Calculated properties

crystal  space group  case  theory  result
thallium cadmium lead sulfide (Tl₂CdPbS₄)  I4̄2m  -  HSEsol  effective mass of electrons 0.44 m_0
calcium silver gold phosphide (Ca₂Ag₇AuP₄)  Pm  (001)-plane biaxial strain: -1.2%  SevenNet-l3i5 (machine-learned potential)  cell volume per atom 19.0 Å3/atom